Simulation summary

## clean (100) surface of MgO, surface Mg atom (bonded to 4 O, and to O of the adsorbate; level with the adsorbate-free surface's top heavy atom; one of 3 alike) beside intact adsorbed Mo(CO)6, 0.71 nm⁻² coverage
r2SCAN ΔSCF on r2SCAN+rVV10 geometries results
remark: its lab check passed, but had no case like this; a bond of the surface opens
EB(Mg 2p3/2) − EB(substrate Mg 2p3/2): 0.95 eV
initial-state contribution to the substrate-referenced magnesium 2p3/2 binding-energy shift: 0.80 eV
ΔBE_final(Mg 2p3/2) vs. substrate peak: 0.15 eV